First-principles data

At the transition-state theory on optB88-vdW//r2SCAN+rVV10 level, 1,2-ethanedithiol adsorbed on a-HfO2 with an OH site density of 6.7 sites/nm² (cell footprint 1.19 nm²) (remark: not checked against measurements; one patch of a glass that a learned potential made) shows an Arrhenius activation energy of molecular desorption at 250 °C of 1.16 eV, a log10[k_des,mol (s⁻¹)] at 150 °C of 3.5, a log10[k_des,mol (s⁻¹)] at 250 °C of 6.1, a log10[k_des,mol (s⁻¹)] at 350 °C of 7.9 and a log10[k_des,mol (s⁻¹)] at 450 °C of 9.2.
At the r2SCAN level, Y on the Ti site in rock salt TiN (remark: not checked against measurements) shows an isotropic elastic dipole (positive for lattice expansion) of 17.6 eV.
At the r2SCAN-D4//ωB97X-D3(BJ) level, the reaction SiH2(AsH3)(g) → SiH2(g) + AsH3(g) (remark: not checked against measurements) shows an energy required to break the bond at T = 0 K of 0.97 eV.
According to PBEsol (partly with r2SCAN force constants) + T-matrix and Boltzmann transport, Fe on Ga's site in alpha-Ga2O3 (space group R-3c) (neutral, 5 unpaired electrons, 1e20 defects/cm³) (remark: the same calculation in r2SCAN missed its lab check; leaves out scattering by the defect's spin or reorientation) has a lattice thermal conductivity perpendicular to the c axis at room temperature of 15.0 W/(m K) and a c-axis lattice thermal conductivity κL at room temperature of 15.5 W/(m K).
At the r2SCAN level, S at the coincidence interface of Cu(111) with N-terminated wurtzite AlN(000-1) (most stable site, one solute atom per 0.72 nm², matched at 13:9 surface cells, rotated by 13.9°, AlN strained by -2.2% and -2.2%) (remark: an idealized interface, with no sites tried inside the AlN) shows a r_min(S–Cu) measured from the solute of 2.23 Å, a r_min(S–N) measured from the solute of 3.07 Å, a Bader charge of the sulfur solute of -0.64 e and an atomic volume of the S solute (Voronoi) of 13.0 Å³.
At the B3LYP-D4/C-PCM level, the second transition state in the aqueous cleavage of the Mo-O bond of MoO2(OH)-OMoO2OH (a cluster model of MoO3) by HBr (3 further explicit waters, etchant at 1 mol/L, its parts already together, a path on which the metal first binds the new group; at this point: Mo-O breaks) (remark: the vibrations don't confirm a saddle) shows an internuclear distance of the scissile Mo–O bond to the leaving group of 2.755 Å and an unsigned wavenumber of the imaginary mode of 19 cm⁻¹.
At the r2SCAN+rVV10 level, a van der Waals stack of two oppositely oriented HfS2 monolayers in the AbC AcB arrangement (1 GPa out-of-plane compression, bottom-to-top site notation, anions capitalized) (remark: not checked against measurements) shows a calculated energy gap of 1.56 eV.
At the LAK on r2SCAN geometries level, an In atom (neighbours O at 2.11, 2.14, 2.20 and 2.28 Å; H at 1.80 Å; nearest metal Zn at 3.19 Å; 1.76 Å from the defect) at an O vacancy holding one H (charge +1; as H on metal; the missing O was bonded to 1 In, 1 Ga and 1 Zn; nearest metals In at 1.8 Å, Zn at 2.5 Å, Ga at 2.6 Å, In at 3.2 Å and Zn at 3.4 Å) in amorphous oxide with a metal composition of In:Ga:Zn = 1:1:4 (remark: such values missed their lab check, which had only other elements; a learned potential made the glass) shows a ¹¹⁵In quadrupolar coupling constant C_Q of -222 MHz and an asymmetry ηQ of the quadrupole coupling tensor of 0.48.
At the RPBE//r2SCAN+rVV10 level, methoxo(methyl)bis(methylcyclopentadienyl)hafnium adsorbed on bare Ru(0001) surface (cell footprint 1.01 nm²) (remark: not checked against measurements; crowded by its periodic images; the adsorbed molecule has a nearly broken bond) shows a molecular adsorption energy (negative if bound) of 1.36 eV.
At the PBEsol level, the band of the antisymmetric Si-H stretch of SiH3 bonded to Ge (4 modes per cell) at the reacting site after the step Si2H6(g) → SiH3* + SiH3* (at the two atoms of one dimer (bare Ge and bare Ge)) on Si(001)-2×1 with all other surface sites capped by H (cell covering 2.4 square nanometres) (remark: not checked against measurements; the product may have lower forms; rough, from few k-points) shows an IIR per cell (in-plane, x + y) of 340 km/mol.
According to ωB97X-D3(BJ), gaseous AlHCl⁻ (singlet, anion of: chlorohydridoaluminium) has an aluminum–hydrogen distance of 1.691 Å, an aluminum–chlorine distance of 2.294 Å and a Cl–Al–H interatomic angle of 95 °.
According to harmonic transition-state theory on rev-vdW-DF2, the reaction HCOOH* + Br* → HCOO* + HBr* on Mo(321) (remark: this method missed its lab check on barriers) has a log10 k_fwd (s⁻¹ per site, unit coverages) at 200 °C of -0.9, a log10 k_fwd (s⁻¹ per site, unit coverages) at 300 °C of 1.7, a log10 k_fwd (s⁻¹ per site, unit coverages) at 400 °C of 3.5 and a 300 °C reverse rate constant per site at unit coverages, log10(k/s⁻¹) of 11.6.
At the r2SCAN-D4//ωB97X-D3(BJ) level, the gas-phase ion-pair formation e⁻ + nOctSH → CH3CH2CH2CH2CH2CH2CH2CHSH⁺ + H⁻ + e⁻ (parent molecule: 1-octanethiol) (remark: not checked against measurements) shows a 0 K thermochemical threshold energy of 9.74 eV.
According to r2SCAN+rVV10 on rescaled r2SCAN geometries, a F interstitial in trigonal Ta2N (space group P-31m) (at 1 bar F2, assuming no compound formation) (remark: not checked against measurements) has a log10 of the equilibrium concentration of dissolved F in atoms per host atom at 800 °C of -2.6.
According to a collision-limit estimate on ωB97M-V//PBE0-D3(BJ), the gas-phase reaction ZrCp2(OH)2 → ZrCp2(OH) + OH (remark: not checked against measurements) has a log₁₀ of the upper-bound high-pressure-limit rate coefficient in s⁻¹ at 200 °C of -29.7, a log₁₀ of the upper-bound high-pressure-limit rate coefficient in s⁻¹ at 300 °C of -21.2 and a log₁₀ of the upper-bound high-pressure-limit rate coefficient in s⁻¹ at 400 °C of -15.3.
According to transition-state theory on rev-vdW-DF2//r2SCAN+rVV10, the reaction [C2H5O]* + MoCl5 → Cl* + [C2H5O]MoCl4 at a full inhibitor layer of ethanol (bound by EtOH → C2H5O* + ½ H2; 6.7 per nm²) on bare W(110) (1.48 nm² cell, gas at 10 Pa) (remark: not checked against measurements; a lower path may exist; each molecule is taken to wait as the bound ion; from a constrained structure, not a true saddle; with estimated vibrations) has a log10 γ (γ = reaction probability per collision) at 400 °C of -7.0.